| Crystal | System | Theory | Remark | Result |
|---|---|---|---|---|
| layered hexagonal AlN alloyed with Ca and Ta (4.17% and 2.08% of the cation sublattice, respectively), flat layers imposed | cell and ions relaxed to zero stress, single Al45Ca2TaN48 SQS cell | r2SCAN+rVV10 | - | effective coordination number of Al 4.6; mean bond length of Al 1.952 Å; effective coordination number of Ca 5.0; mean bond length of Ca 2.202 Å; effective coordination number of Ta 4.8; mean bond length of Ta 1.993 Å |
| Pca21-phase HfO2 doped with 6.25% Al and 6.25% Y (cation-site basis) and containing 3.12% compensating O vacancies (O-site basis) | cell and ions relaxed to zero stress, single Hf28Al2Y2O62 SQS cell | r2SCAN+rVV10 | the polar phase is strongly distorted | effective coordination number of Al 4.6; mean bond length of Al 1.864 Å; effective coordination number of Hf 6.5; mean bond length of Hf 2.123 Å; effective coordination number of Y 6.8; mean bond length of Y 2.296 Å |
| wurtzite Al0.83Sc0.17N containing 8.33 at.% lanthanum relative to total cations | cell and ions relaxed to zero stress, single Al36Sc8La4N48 SQS cell | r2SCAN+rVV10 | - | effective coordination number of Al 3.9; mean bond length of Al 1.912 Å; effective coordination number of La 4.0; mean bond length of La 2.311 Å; effective coordination number of Sc 3.9; mean bond length of Sc 2.081 Å |
| Gd-substituted AlN in the layered hexagonal phase, kept flat, with Gd at 33.3% cation-site occupancy | lattice-matched in plane to wurtzite (0001), biaxially strained by +3%, one SQS supercell (Al32Gd16N48) | r2SCAN+rVV10 | - | effective coordination number of Al 3.6; mean bond length of Al 1.908 Å; effective coordination number of Gd 4.4; mean bond length of Gd 2.260 Å; effective coordination number of N 3.1; mean bond length of N 1.950 Å |